crystal  space group  case  theory  transverse strain (perpendicular to the load and to [001], at 15% tensile strain) [%]  transverse strain (perpendicular to the load and to [001], at 17.5% tensile strain) [%]  transverse strain (perpendicular to the load and to [001], at 20% tensile strain) [%]  transverse strain (perpendicular to the load and to [001], at 22.5% tensile strain) [%]  transverse strain (perpendicular to the load and to [001], at 25% tensile strain) [%]  transverse strain (perpendicular to the load and to [001], at 27.5% tensile strain) [%]
ZnS  F-43m  in tension along [110], other stresses relaxed  r2SCAN  1.1  1.3  1.5  1.6  1.6  1.6